{"compound": "a single Ir adatom at an A step (with a square microfacet), with Ti in every second site of its edge, of Ir(111)", "method": "transition-state theory on RPBE with r²SCAN+rVV10's prefactor", "remark": "the same calculation in r2SCAN+rVV10 missed its lab check on barriers; the added element's arrangement is assumed", "rate per path of descending the step by a hop (25 °C) [s⁻¹]": 2.5, "rate per path of descending the step by a hop (100 °C) [s⁻¹]": 650, "rate per path of descending the step by a hop (250 °C) [s⁻¹]": 370000, "rate per path of descending the step by a hop (400 °C) [s⁻¹]": 1.2e+07}